Computed values

An In atom (bonded to 5 O and 1 H; to 5 O without the defect; 1.95 Å from the defect) at an O vacancy holding two H (charge +2; as one H on metal and a hydroxyl; the missing O was bonded to 1 In, 2 Ga and 1 Zn; nearest metals Zn at 1.8 Å, In at 2.0 Å, Ga at 2.4 Å, Ga at 2.8 Å and Ga at 3.2 Å) in amorphous InGaZnO_x (In/Ga/Zn molar ratio 1/2/1) was studied in LAK on r2SCAN geometries (remark: such values missed their lab check, which had only other elements; a learned potential made the glass; includes a lasting rearrangement of the glass; the sign means little, as η is near 1), where its quadrupole coupling constant C_Q of ¹¹⁵In equals 101 MHz.
Within LAK on r2SCAN geometries, an In atom (bonded to 5 O at 2.09 to 2.22 Å) in amorphous InGaZnO4 (cooled at 3 K/ps) (defect-free, quenched sample 7) (remark: such values missed their lab check, which had only other elements; a learned potential made the glass) is found to have a quadrupole coupling constant C_Q of ¹¹⁵In of 130 MHz.
An In atom (bonded to 6 O; 3.53 Å from the defect) at an O vacancy holding two H (charge 0; as two H on metals; the missing O was bonded to 1 In and 3 Zn; nearest metals Zn at 1.9 Å, Zn at 2.1 Å, Zn at 2.3 Å, In at 2.6 Å and Zn at 3.1 Å) in amorphous InGaZnO_x (In/Ga/Zn molar ratio 1/1/4) was studied in LAK on r2SCAN geometries (remark: such values missed their lab check, which had only other elements; a learned potential made the glass), where its quadrupole coupling constant C_Q of ¹¹⁵In equals 95 MHz.
Within HSE06 on r2SCAN geometries, an In atom (with a share of the trapped electrons; neighbours O at 2.01, 2.15 and 2.17 Å; nearest metal In at 2.73 Å; 5.79 Å from the defect) at interstitial H (charge -1; as a hydroxyl; nearest metals In at 2.6 Å, In at 2.7 Å, In at 2.8 Å, In at 2.9 Å and In at 3.0 Å) in glassy In2O3 (remark: such values missed their lab check, which had only other elements; a learned potential made the glass; metals trap two of the electrons, and in HSE06 such forms are almost never as stable as charge +1; includes a lasting rearrangement of the glass; the sign means little, as η is near 1) is found to have a quadrupole coupling constant C_Q of ¹¹⁵In of 363 MHz and a quadrupolar asymmetry parameter η_Q of 0.98.
Within r2SCAN meta-GGA, an In atom (with a share of the trapped electrons; neighbours O at 2.16, 2.20, 2.30 and 2.37 Å; nearest metal In at 2.81 Å; 4.07 Å from the defect) at interstitial H (charge -1; as a hydroxyl; nearest metals In at 2.6 Å, In at 2.7 Å, In at 3.0 Å, In at 3.0 Å and In at 3.1 Å) in amorphous InGaZnO_x (In/Ga/Zn molar ratio 3/1/2) (remark: such values missed their lab check, which had only other elements; a learned potential made the glass; the structure isn't a minimum in HSE06; it may ionize in a larger cell; metals trap two of the electrons, and in HSE06 such forms are almost never as stable as charge +1; includes a lasting rearrangement of the glass) is found to have a quadrupole coupling constant C_Q of ¹¹⁵In of 259 MHz and a quadrupolar asymmetry parameter η_Q of 0.79.
Within LAK on r2SCAN geometries, an In atom (bonded to 6 O; 3.57 Å from the defect) at interstitial H (charge +1; as a hydroxyl; nearest metals In at 2.6 Å, Zn at 2.6 Å, In at 2.7 Å, In at 2.8 Å and Ga at 3.2 Å) in amorphous InGaZnO_x (In/Ga/Zn molar ratio 4/1/1) (remark: such values missed their lab check, which had only other elements; a learned potential made the glass) is found to have a quadrupole coupling constant C_Q of ¹¹⁵In of 215 MHz.
An In atom (with a share of the trapped electrons; neighbours O at 2.21, 2.27, 2.36 and 2.41 Å; nearest metal Zn at 2.82 Å; 1.48 Å from the defect) at an O vacancy (charge 0; the missing O was bonded to 1 In and 3 Zn; nearest metals In at 1.5 Å, Zn at 1.7 Å, Zn at 2.4 Å, Zn at 2.4 Å and In at 3.4 Å) in In-Zn-O in the amorphous phase (In:Zn at. ratio 1:1) was studied in LAK on r2SCAN geometries (remark: such values missed their lab check, which had only other elements; a learned potential made the glass), where its quadrupole coupling constant C_Q of ¹¹⁵In equals -217 MHz and its quadrupolar asymmetry parameter η_Q equals 0.34.
Within LAK on r2SCAN geometries, an In atom (bonded to 5 O at 2.07 to 2.17 Å) (the higher in coupling of 2 such) in amorphous InGaZnO_x (In/Ga/Zn molar ratio 5/1/3) (quenched, defect-free, sample ID 4) (remark: such values missed their lab check, which had only other elements; a learned potential made the glass) is found to have a quadrupole coupling constant C_Q of ¹¹⁵In of 265 MHz.
Within HSE06 on r2SCAN geometries, an In atom (bonded to 5 O; 2.63 Å from the defect) at an O vacancy holding one H (charge -1; as H on metal; the missing O was bonded to 3 In and 1 Ga; nearest metals Ga at 1.3 Å, In at 1.7 Å, In at 2.6 Å, In at 2.6 Å and In at 3.7 Å) in In-Ga-O in the amorphous phase (In:Ga at. ratio 3:1) (remark: such values missed their lab check, which had only other elements; a learned potential made the glass; metals trap two of the electrons, and in HSE06 such forms are almost never as stable as charge +1) is found to have a quadrupole coupling constant C_Q of ¹¹⁵In of -202 MHz.
Within HSE06 on r2SCAN geometries, an In atom (bonded to 6 O at 2.10 to 2.57 Å) in amorphous In-Zn oxide (In:Zn = 1:3) (defect-free, quenched sample 1) (remark: such values missed their lab check, which had only other elements; a learned potential made the glass) is found to have a quadrupole coupling constant C_Q of ¹¹⁵In of 256 MHz.
An In atom (bonded to 6 O at 2.10 to 2.65 Å) in amorphous InGaZnO_x (In/Ga/Zn molar ratio 2/1/1) (quenched, defect-free, sample ID 6) was studied in r2SCAN with semicore states (remark: such values missed their lab check, which had only other elements; a learned potential made the glass), where its quadrupole coupling constant C_Q of ¹¹⁵In equals 282 MHz.
Within HSE06 on r2SCAN geometries, an In atom (bonded to 5 O; to 6 O without the defect; 2.16 Å from the defect) at an O vacancy (charge 0; the missing O was bonded to 2 In and 2 Zn; nearest metals In at 2.0 Å, In at 2.2 Å, Zn at 2.6 Å, Zn at 3.1 Å and In at 3.7 Å) in amorphous InGaZnO_x (In/Ga/Zn molar ratio 2/1/2) (remark: such values missed their lab check, which had only other elements; a learned potential made the glass; it may ionize in a larger cell) is found to have a quadrupole coupling constant C_Q of ¹¹⁵In of 173 MHz.